A Ge dopant on a C site (Ge_C) in 4H-carborundum (4H polytype, hexagonal carbon site, q = +2, 2 unpaired spins, without phonon-carrier scattering, orientation-averaged) was studied in PBEsol (partly with r²SCAN force constants) + T-matrix and Boltzmann transport (remark: the same calculation in r2SCAN missed its lab check on dopants that give free carriers; the defect's scattering is probably a little low; leaves out scattering by the defect's spin or reorientation; rough, as its electronic state depends on the k-points; the force constants are rough; sensitive to a small gap between the defect's levels), where its phononic thermal conductivity at 300 K with 1 × 10¹⁷ defects per cubic centimeter equals 416 W/mK, its lattice thermal conductivity κL (300 K, 1e18 defects/cm³) equals 364 W/mK, its lattice thermal conductivity κl (300 K, 1e19 defects/cm³) equals 231 W/mK and its κph (T = 300 K, N_def = 1 × 10²⁰ cm⁻³) equals 89.4 W/mK.

A Zn interstitial defect (Zn_i) in zinc-blende boron monoarsenide ([defect] = 1×10²⁰ cm⁻³, q = +2, ignoring scattering from mobile carriers) was studied in HSE06 (partly with r²SCAN force constants) + T-matrix and Boltzmann transport (remark: the same calculation in r2SCAN missed its lab check on dopants that give free carriers), where its lattice thermal conductivity at 300 K with defect scattering from force-constant changes only (defect mass neglected) equals 186 W/mK.

Within r²SCAN + T-matrix and Boltzmann transport, an Al interstitial defect (Al_i) in β-trisilicon tetranitride (space group P63/m, hexagonal) (charge state +3, free-carrier scattering neglected, defect concentration 1 × 10²⁰ cm⁻³, directionally averaged) (remark: this method missed its lab check on dopants that give free carriers; the defect's scattering is probably a little low; this method makes the pure crystal's conductivity far too high) is found to have a lattice thermal conductivity at 300 K with defect scattering from force-constant changes only (defect mass neglected) of 128 W/mK.

Within PBEsol (partly with r²SCAN force constants) + T-matrix and Boltzmann transport, a Nb dopant on a Hf site (Nb_Hf) in monoclinic hafnium(IV) oxide (space group P21/c, monoclinic) (charge state +1, free-carrier scattering neglected, defect concentration 1 × 10²⁰ cm⁻³, directionally averaged) (remark: the same calculation in r2SCAN missed its lab check on dopants that give free carriers; the defect's scattering is probably a little low; the host's anharmonic force constants fit less well than usual) is found to have a lattice thermal conductivity at 300 K with defect scattering from force-constant changes only of 12.8 W/mK.

Li on Al's site in alpha-Al2O3 (space group R-3c) (charge -2, no free-carrier scattering, 1e20 defects/cm³, averaged over directions) was studied in r²SCAN + T-matrix and Boltzmann transport (remark: this method missed its lab check on dopants that give free carriers; the defect's scattering is probably a little low), where its phonon thermal conductivity kph at 300 K for a Casimir length of 20 nm equals 11.8 W/mK, its phonon thermal conductivity kph at 300 K for a Casimir length of 100 nm equals 19.7 W/mK and its phonon thermal conductivity kph at 300 K for a Casimir length of 1000 nm equals 29.5 W/mK.

A Na interstitial defect (Na_i) in 2H-aluminium nitride ([defect] = 1×10²⁰ cm⁻³, q = +1, ignoring scattering from mobile carriers) was studied in r²SCAN + T-matrix and Boltzmann transport (remark: this method missed its lab check on dopants that give free carriers; the defect's scattering is probably a little low), where its in-plane (⊥ c) lattice thermal conductivity at 300 K equals 224 W/mK and its κph(300 K) along c equals 198 W/mK.

Within HSE06 (partly with r²SCAN force constants) + T-matrix and Boltzmann transport, substitutional In (In_Si) in diamond cubic elemental silicon (space group Fd-3m, cubic) ([defect] = 1×10²⁰ cm⁻³, q = -1, ignoring scattering from mobile carriers) (remark: the same calculation in r2SCAN missed its lab check on dopants that give free carriers) is found to have a phonon thermal conductivity kph at 300 K for a Casimir length of 20 nm of 13.5 W/mK, a phonon thermal conductivity kph at 300 K for a Casimir length of 100 nm of 26.2 W/mK and a phonon thermal conductivity kph at 300 K for a Casimir length of 1000 nm of 40.1 W/mK.

Within HSE06 (partly with r²SCAN force constants) + T-matrix and Boltzmann transport, a Se dopant on an O site (Se_O) in cubic magnesium monoxide (space group Fm-3m, cubic) (electrically neutral, 1x10^20 defects/cc) (remark: the same calculation in r2SCAN missed its lab check) is found to have a phonon thermal conductivity kph at 300 K for a Casimir length of 20 nm of 15.0 W/mK, a phonon thermal conductivity kph at 300 K for a Casimir length of 100 nm of 22.3 W/mK and a phonon thermal conductivity kph at 300 K for a Casimir length of 1000 nm of 29.9 W/mK.

A Mg dopant on an In site (Mg_In) in zinc-blende indium monophosphide (charge state -1, free-carrier scattering neglected) was studied in r²SCAN + T-matrix and Boltzmann transport (remark: this method missed its lab check on dopants that give free carriers; the defect's scattering is probably a little low; the change in the bonds probably reaches beyond the atoms calculated), where its phononic thermal conductivity at 300 K with 1 × 10¹⁷ defects per cubic centimeter equals 64.1 W/mK, its lattice thermal conductivity κL (300 K, 1e18 defects/cm³) equals 63.1 W/mK, its lattice thermal conductivity κl (300 K, 1e19 defects/cm³) equals 55.8 W/mK, its κph (T = 300 K, N_def = 1 × 10²⁰ cm⁻³) equals 32.1 W/mK and its κph (T = 300 K, n_def = 1 × 10²¹ cm⁻³) equals 12.9 W/mK.

Within PBEsol (partly with r²SCAN force constants) + T-matrix and Boltzmann transport, Li on Ga's site in zinc-blende GaAs (space group F-43m) (charge -2, no free-carrier scattering, 1e20 defects/cm³) (remark: the same calculation in r2SCAN missed its lab check on dopants that give free carriers; the defect's scattering is probably a little low; the change in the bonds probably reaches beyond the atoms calculated; from a small supercell, whose images affect the defect strongly) is found to have a phonon thermal conductivity kph at 300 K for a Casimir length of 20 nm of 4.65 W/mK, a phonon thermal conductivity kph at 300 K for a Casimir length of 100 nm of 8.26 W/mK and a phonon thermal conductivity kph at 300 K for a Casimir length of 1000 nm of 13.4 W/mK.

A Sb dopant on a Ga site (Sb_Ga) in rhombohedral IGZO (space group R3m, rhombohedral) (1 × 10²⁰ neutral defects per cm³, ordered configuration, averaged over crystal directions) was studied in HSE06 (partly with r²SCAN force constants) + T-matrix and Boltzmann transport (remark: the same calculation in r2SCAN missed its lab check; the real, disordered material conducts heat much less well), where its phonon thermal conductivity kph at 300 K for a Casimir length of 20 nm equals 4.75 W/mK, its phonon thermal conductivity kph at 300 K for a Casimir length of 100 nm equals 7.38 W/mK and its phonon thermal conductivity kph at 300 K for a Casimir length of 1000 nm equals 11.2 W/mK.

Substitutional F (F_C) in cubic carbon (space group Fd-3m, cubic) (+2 charge state with 1 unpaired e⁻, excluding scattering by free carriers) was studied in PBEsol (partly with r²SCAN force constants) + T-matrix and Boltzmann transport (remark: the same calculation in r2SCAN missed its lab check on dopants that give free carriers; leaves out scattering by the defect's spin or reorientation; from a small supercell, whose images affect the defect strongly; rough, as a distortion around the defect is nearly unstable; rough, as it relaxed to another structure than r2SCAN's; that move may be an artifact of one k-point), where its phononic thermal conductivity at 300 K with 1 × 10¹⁷ defects per cubic centimeter equals 2300 W/mK, its lattice thermal conductivity κL (300 K, 1e18 defects/cm³) equals 2190 W/mK, its lattice thermal conductivity κl (300 K, 1e19 defects/cm³) equals 1600 W/mK and its κph (T = 300 K, N_def = 1 × 10²⁰ cm⁻³) equals 631 W/mK.

Si on N's site in wurtzite GaN (space group P63mc) (charge -1, no free-carrier scattering, 1e20 defects/cm³) was studied in HSE06 (partly with r²SCAN force constants) + T-matrix and Boltzmann transport (remark: the same calculation in r2SCAN missed its lab check on dopants that give free carriers; the defect's scattering is probably a little low; the change in the bonds probably reaches beyond the atoms calculated), where its in-plane (⊥ c) lattice thermal conductivity at 300 K equals 130 W/mK and its κph(300 K) along c equals 128 W/mK.

Within HSE06 (partly with r²SCAN force constants) + T-matrix and Boltzmann transport, Ga on B's site in zinc-blende BP (space group F-43m) (neutral, 1e20 defects/cm³) (remark: the same calculation in r2SCAN missed its lab check) is found to have a phonon thermal conductivity kph at 300 K for a Casimir length of 20 nm of 27.5 W/mK, a phonon thermal conductivity kph at 300 K for a Casimir length of 100 nm of 60.8 W/mK and a phonon thermal conductivity kph at 300 K for a Casimir length of 1000 nm of 102 W/mK.